{"formula": "reaction Al(CH3CH(CH2)CH3)3(g) + NiCp(NO)(g) → NiAl(s) + 4/5 CpH(g) + CH3CH(CH3)CH3(g) + 2 CH3C(CH2)CH3(g) + CO(g) + 3/5 H2(g) + 1/2 N2(g)", "xc": "ωB97M(2) with measured sublimation enthalpies and rev-vdW-DF2's formation energy of the solid", "remark": "the same calculation in ωB97M-V missed its lab check", "reaction enthalpy at 298 K [eV]": -1.63}
{"formula": "TiSi2", "sg": "Cmcm", "case": "Ir on Si's site, the lowest of the inequivalent sites", "xc": "PBEsol on r2SCAN geometries", "remark": "not checked against measurements", "solution energy (against bulk Ir and bulk Si) [eV]": -0.33}
{"formula": "m-hafnia", "case": "complex formed by a barium-on-hafnium substitution and a niobium-on-hafnium substitution (Ba_{Hf}–Nb_{Hf}), -2 charge state, S = 1/2, symmetry close to C1", "xc": "PBEsol on HSE06 geometries", "net spin on all the Ba atoms [electrons]": 0.00, "net spin on all the Hf atoms [electrons]": 0.09, "net spin on all the Nb atoms [electrons]": 0.66, "net spin on all the O atoms [electrons]": 0.25}
{"formula": "gaseous [ZnF2]2", "case": "name: zinc difluoride dimer", "xc": "binary-encounter-Bethe (BEB) theory on G0W0 levels//ωB97X-D3(BJ)", "remark": "not checked against measurements", "electron energy at the peak of the ionization cross section [eV]": 134}
{"formula": "gaseous Co(NH2)", "case": "name: amidocobalt", "xc": "G0W0@ωB97X-D3(BJ)//ωB97X-D3(BJ)", "remark": "not checked against measurements; spin-contaminated", "binding energy of occupied level 13 (counted from the highest, with levels of like energy grouped) [eV]": 15.2, "binding energy of occupied level 14 (counted from the highest, with levels of like energy grouped) [eV]": 24.9}
{"formula": "cubic yttria", "case": "complex formed by a silicon-on-yttrium substitution and a silicon-on-yttrium substitution (Si_{Y}–Si_{Y}), most stable geometry for each charge state", "xc": "r2SCAN", "remark": "not checked against measurements", "relaxation volume (charge +2, Fermi level at the valence band top) [Å³]": -26.0, "relaxation volume (charge +2, Fermi level at the conduction band bottom) [Å³]": -17.3, "slope of the formation energy with tensile biaxial strain in the (001) plane (charge +2, Fermi level at the valence band top, minimum over orientations) [meV/%]": 112, "slope of the formation energy with tensile biaxial strain in the (001) plane (charge +2, Fermi level at the valence band top, maximum over orientations) [meV/%]": 338, "slope of the formation energy with tensile strain under uniaxial stress along [110] (charge +2, Fermi level at the valence band top, minimum over orientations) [meV/%]": -17, "slope of the formation energy with tensile strain under uniaxial stress along [110] (charge +2, Fermi level at the valence band top, maximum over orientations) [meV/%]": 155}
{"formula": "GaN(0001), with NH2 on three in four of the top Ga atoms and NH3 on the rest, after adsorbing 1.0 HF per nm²", "case": "1.05 nm² cell", "xc": "r2SCAN+rVV10", "remark": "the polar slab has an unscreened field", "highest occupied level of the slab's upper half (relative to vacuum) [eV]": -5.15, "lowest unoccupied level of the slab's upper half (relative to vacuum) [eV]": -1.64}
{"formula": "breakdown of Al(CH3)3F already adsorbed on Al/Ru-terminated RuAl(110) into Al(CH3)2F* and CH3*", "xc": "rev-vdW-DF2", "Al-C distance in the transition state (breaking bond) [Å]": 2.77, "magnitude of the transition state's imaginary frequency (rigid slab) [cm-1]": 61, "net Bader charge on the adsorbate in the transition state [e]": -0.53, "zero-point correction to the forward barrier [eV]": 0.00}
{"formula": "otherwise H-passivated Ge(001)-2×1 surface", "case": "reaction CH3* + H* → CH4(g) (recombinative desorption) at facing atoms of two dimer rows (Ge-CH3 and Sn-H), surface supercell of 2.56 nm²", "xc": "rev-vdW-DF2//r2SCAN+rVV10", "remark": "r2SCAN+rVV10 missed its lab check on barriers", "activation barrier [eV]": 1.76, "reverse barrier (from the adsorbed products) [eV]": 1.06}
{"formula": "one adsorbed Co atom on a (111)-oriented Pt substrate compressed by 3% along both in-plane directions", "xc": "transition-state theory on PBEsol with r2SCAN+rVV10's prefactor", "remark": "not checked against measurements", "rate per path of hopping in the easiest direction (25 °C) [s⁻¹]": 8.4e+08, "rate per path of hopping in the easiest direction (100 °C) [s⁻¹]": 4.2e+09, "rate per path of hopping in the easiest direction (250 °C) [s⁻¹]": 2.6e+10, "rate per path of hopping in the easiest direction (400 °C) [s⁻¹]": 7.3e+10}
{"formula": "TiAlN2", "sg": "I41/amd", "case": "interstitial P, another low site, P takes a site of N and pushes that atom out, P next to 3 Al and 3 Ti and 2 N, host N displaced off the lattice sites, 0.08 Å from the nearest ideal N site", "xc": "PBEsol on rescaled r2SCAN geometries", "remark": "not checked against measurements; the small cell strains the interstitial, raising its energy", "relative energy (above r2SCAN's most stable site, which has P next to 3 Al and 3 Ti and 2 N, host N displaced off the lattice sites; without zero-point energy) [eV]": 0.10}
{"formula": "macedonite (PTO)", "case": "phosphorus-on-oxygen substitution (P_{O}), at the 2c position, 2 × Ti at ⟨d⟩ = 1.97 Å, Δμ = 0 for every species exchanged, relative to its elemental phase", "xc": "HSE06", "remark": "an unsure finite-size correction; not checked against measurements", "most stable charge with Fermi level in mid gap [e]": 7}
{"formula": "amorphous phase of In-Ga-Zn-O with 4:1:1 cation stoichiometry", "case": "In atom (with a share of the trapped electrons; neighbours O at 2.10, 2.19, 2.21, 2.34 and 2.50 Å; nearest metal In at 2.74 Å; 2.72 Å from the defect) at interstitial H (charge -1; as a hydroxyl; nearest metals In at 2.6 Å, In at 2.7 Å, In at 2.7 Å, In at 3.0 Å and In at 3.1 Å)", "xc": "r2SCAN ΔSCF", "remark": "not checked against measurements; a learned potential made the glass; it may ionize in a larger cell; metals trap two of the electrons, and in HSE06 such forms are almost never as stable as charge +1; without the cell's charged background, about 0.2 eV higher per unit of positive charge", "core-level In 3d binding-energy shift (relative to its element's mean in the defect-free film) [eV]": -0.40}
{"formula": "thermal ALD of Ni on an Ni(111) substrate with sequential Ni(EtCp)2 and O3 exposures, Ni(EtCp)2 first", "case": "doses: 10 Pa for 2 s then 100 Pa for 10 s, with 5 s purges", "xc": "a mean-field microkinetic model on optB88-vdW//rev-vdW-DF2 (worse than guessing on published processes)", "remark": "this model missed its lab check; the growth of metal is probably false, as such processes give oxides; the model has no sink for the precursor's carbon, so any that stays limits growth; saturation is unsure, as dense layers rebuild the surface; self-limited growth", "net Ni growth per cycle (200 °C) [atoms/nm²]": 1.9, "net Ni growth per cycle (300 °C) [atoms/nm²]": 2.0, "net Ni growth per cycle (400 °C) [atoms/nm²]": 2.4}
{"formula": "rutile titania", "case": "vacancy on the oxygen sublattice (V_{O}), net magnetization 0 μB (q = +2), 1 μB (q = +1)", "xc": "HSE06", "remark": "depends on the cell's size; the host also self-traps holes; from an extrapolated curve; such barriers missed their lab check, and real ones can be far lower", "Marcus capture barrier (hole capture at charge +1) [eV]": 1.33}
{"formula": "amorphous SiO_x (x = 1.75) in a supercell of composition Si40O70", "case": "reaction Si-Si + H2 → Si-H + H-Si of one molecule with one Si-Si bond, a 2.37-Å bond chosen so that both the transition state and the product are low in energy, with 3 O and 1 Si on the attacked Si and 3 O and 1 Si on the leaving Si at 107°, 110° and 112° to the bond", "xc": "r2SCAN+rVV10", "remark": "this method missed its lab check on reaction energies; the glass is a bond-switching model", "free energy of reaction (each gas at 1 bar, 25 °C) [eV]": 0.40, "free energy of reaction (each gas at 1 bar, 400 °C) [eV]": 0.92, "free energy of reaction (each gas at 1 bar, 900 °C) [eV]": 1.61}
{"formula": "HfZrO4", "sg": "Pc", "case": "C on O's site next to W on Hf's site, polar orthorhombic phase, Hf and Zr in alternate (001) planes, charge -1, spin 1/2, on the O site with 1 Hf and 2 Zr at a mean 2.11 Å, about C1 symmetry, nucleus: Zr with 6 O at 2.05 to 2.25 Å and 1 C at 2.22 Å, 3.17 Å from the atom with the most spin", "xc": "PBEsol on HSE06 geometries", "remark": "not checked against measurements", "quadrupole coupling eQVzz/h of ⁹¹Zr [MHz]": 31.2}
{"formula": "vacancy-compensated Sc-doped Pca2₁ Hf0.25Zr0.75O2, Sc on 6.25% of cation sites and vacancies on 1.56% of O sites", "case": "σ = 0, Zr23Hf7Sc2O63 SQS (one configuration), homogeneous P reversal through Pbcm, O anions traversing the metal planes", "xc": "LDA", "remark": "the same calculation in r2SCAN+rVV10 missed its lab check; real films switch at far lower fields", "intrinsic coercive field from the path's steepest slope (forward) [MV/cm]": 16.6, "intrinsic coercive field from the path's steepest slope (backward) [MV/cm]": 16.2}
{"formula": "the aqueous reaction HCl + Hf(OH)(OSiH3)3 → SiH3(OH) + HfCl(OH)(OSiH3)2", "case": "undissociated molecules at 1 mol/L in pure water, no explicit solvent", "xc": "PBE0-D3(BJ)/SMD//B3LYP-D4", "remark": "checked against only a few measurements", "Gibbs energy of reaction at 25 °C [kJ/mol]": -23.3}
{"formula": "reaction SiH3Cl* → SiH2Cl* + H* on Si-terminated TaSi2(10-12) precovered with 7.9 CH3O per nm²", "case": "A = 1.53 nm²", "xc": "harmonic transition-state theory on optB88-vdW//rev-vdW-DF2", "remark": "the same calculation in rev-vdW-DF2 missed its lab check on clean surfaces' barriers; the surface itself rearranges; an adsorbed state may be short-lived; it may split as it lands; the layer has a lower arrangement that the search missed; the saddle has no imaginary mode on a rigid slab; the search may have missed a lower arrangement of the layer; may include a further rebuilding of the surface; the saddle is mainly another motion than the bond's breaking", "log10 of the forward rate constant in s⁻¹ (200 °C)": 10.4, "log10 of the forward rate constant in s⁻¹ (300 °C)": 10.8, "log10 of the forward rate constant in s⁻¹ (400 °C)": 11.1}
{"formula": "bulk crystalline CuO", "sg": "P21/c", "case": "etch reaction CuO(s) + 2 HCl(g) + NH3(g) → CuCl2(NH3)(g) + H2O(g)", "xc": "rev-vdW-DF2//r2SCAN+rVV10", "remark": "only r2SCAN+rVV10 has a lab check's verdict; r2SCAN+rVV10 distorts this crystal's cell", "overall reaction energy per atom removed [eV]": -0.77}
{"formula": "Ca segregant at the Σ3 (112)[1-10] STGB in bcc Mo", "case": "solute coverage of one atom per 0.73 nm²", "xc": "PBEsol", "remark": "only its sign in r2SCAN was checked against measurements", "Rice-Wang change in the work of separation per solute atom (negative if embrittling) (solute at its most stable site on either fracture surface) [eV]": -3.90}
{"formula": "the reaction cyclo[C(CHCH2)CHCHCHCH]* → cyclo[C(CHCH)CHCHCHCH]* + H* on Al-terminated Ni2Al3(10-11)", "xc": "rev-vdW-DF2", "remark": "this method missed its lab check", "activation barrier from the adsorbed reactant [eV]": 1.80}
{"formula": "α-quartz SiO2(10-10) with 7.6 vicinal silanols per nm², after adsorbing 1.5 HCl per nm²", "case": "cell area 1.31 nm²", "xc": "HSE06//r2SCAN+rVV10", "shift of the vacuum level from the unmodified surface (against the potential deep in the slab) [eV]": 0.04}
{"formula": "Na substituting for Ru in amorphous Ru50Zr50", "case": "averaged over sites", "xc": "r2SCAN", "remark": "not checked against measurements; a learned potential made the glass", "substitution energy (against bulk Na and bulk Ru) [eV]": 2.49}
{"formula": "luzonite Ga3AlAs4", "sg": "P-43m", "case": "Mn on Al's site, an ordered alloy, in the growth that favours it most, with chemical potentials relative to the elements of -1.03 eV for Mn and -1.25 eV for Al", "xc": "r2SCAN with HSE06 band edges", "remark": "not checked against measurements", "formation energy with Fermi level at valence band top (charge +1) [eV]": 1.28, "formation energy with Fermi level at valence band top (charge -1) [eV]": 1.44, "formation energy with Fermi level in mid gap [eV]": 0.60}
{"formula": "clean amorphous Al2O3 surface", "case": "surface Al atom (bonded to 5 O; 2.4 Å below the adsorbate-free surface's top heavy atom) beside intact adsorbed AlCl3, surface concentration Γ = 0.90 nm⁻²", "xc": "HSE06 ΔSCF on r2SCAN+rVV10 geometries", "remark": "its lab check passed, but had no case like this; one small patch, and a learned potential made the glass; partly dissociated, with a bond stretched by over 18%; its calibration, in a metal, may not carry over; a bond of the surface opens", "core-level Al 2p3/2 binding energy (from the vacuum level of the adsorbate-free surface, calibrated to one measured line) [eV]": 80.44}
{"formula": "SiH4/NbSi2(10-12) (Si termination, CH3 precoverage 7.8 nm⁻²)", "case": "A = 1.53 nm²", "xc": "RPBE//rev-vdW-DF2", "remark": "the same calculation in rev-vdW-DF2 missed its lab check on clean surfaces; the surface itself rearranges; the layer rearranges into a higher form than its reference, and a lower one may exist; may include a further rebuilding of the surface", "adsorption energy (negative if bound) [eV]": 0.62}
{"formula": "Hg-substituted InSb (F-43m, 3.12% Hg occupancy on the In site, 4.5×10²⁰ cm⁻³)", "case": "periodically arranged neutral impurities, cell dimensions from r2SCAN+rVV10 for the undoped crystal, no spin-orbit interaction", "xc": "TASK on r2SCAN geometries", "remark": "the same calculation in HSE06 missed its lab check", "rise of the absorption edge [eV]": 0.334, "optical effective mass of the holes [m_e]": 0.361, "unscreened plasma energy [eV]": 1.31}
{"formula": "a free-standing (101) film of 6 cation layers cut from anatase (I41/amd) TiO2", "case": "2×1 cell, bare, doped with 1 Mg for Ti and 1 O vacancy per 39 Å² cell, dopants in the middle layers", "xc": "r2SCAN+rVV10", "remark": "not checked against measurements; the k-mesh can miss a band edge", "ionisation energy (face with the higher vacuum level) [eV]": 7.78, "ionisation energy (face with the lower vacuum level) [eV]": 7.71, "electron affinity (face with the higher vacuum level) [eV]": 4.99, "electron affinity (face with the lower vacuum level) [eV]": 4.93, "calculated band gap (counting any surface states) [eV]": 2.79}
{"formula": "amorphous In-Ga oxide (In:Ga = 1:2)", "case": "Ga atom (bonded to 4 O; 3.63 Å from the defect) at an O vacancy (charge 0; the missing O was bonded to 2 Ga; nearest metals Ga at 1.6 Å, Ga at 1.7 Å, Ga at 2.6 Å, In at 3.3 Å and In at 3.5 Å)", "xc": "r2SCAN", "remark": "such values missed their lab check; a learned potential made the glass", "quadrupole coupling C_Q of ⁷¹Ga [MHz]": 20.6, "field-gradient asymmetry η": 0.43}
{"formula": "amorphous phase of In-Ga-Zn-O with 3:1:2 cation stoichiometry", "case": "O atom (bonded to 3 In and 1 Zn; 3.00 Å from the defect) at interstitial H (charge -1; as a hydroxyl; nearest metals Zn at 2.4 Å, Zn at 2.5 Å, Ga at 2.9 Å, Ga at 3.2 Å and In at 3.3 Å)", "xc": "r2SCAN", "remark": "not checked against measurements; a learned potential made the glass; it may ionize in a larger cell; metals trap two of the electrons, and in HSE06 such forms are almost never as stable as charge +1; includes a lasting rearrangement of the glass; without the cell's charged background, about 0.2 eV higher per unit of positive charge; with the core hole its sign may differ", "initial-state O 1s binding-energy shift (relative to its element's mean in the defect-free film) [eV]": -0.24, "initial-state O 1s binding-energy shift (relative to the same atom without the defect) [eV]": -0.38}